Calculated properties

compound  symmetry  case  method  computed E_gap [eV]  measured
Ge₃P₄  P4̄3m  -  HSEsol  0.72  -
A15 Ta₃Au  Pm3̄n  -  SCAN  0.00  band gap 0 eV (A15, a metal, no gap)
Na₂BaSnO₄  I4̄2m  -  hybrid DFT (HSE06)  4.20  -
CrCo₂GaC  P4/mmm  -  hybrid DFT (HSE06)  0.00  -
Hf₂ZrTaTi₈  C2/m  -  DFT (PBEsol)  0.00  -
Cu₂ZnSnSe₃S  Cm  -  hybrid DFT (HSE06)  0.80  Cu2ZnSn(S0.25Se0.75)4 (alloy, kesterite, I-4): optical gap 1.1 eV (film, solar cell absorber, S/(S+Se) ratio by EDS, external quantum efficiency)
InGaV₂O₈  C2/m  -  hybrid DFT (HSE06)  4.70  -
CdHOBr  P6₃mc  under biaxial strain of +1.5% in the (0001) plane  HISS  3.52  -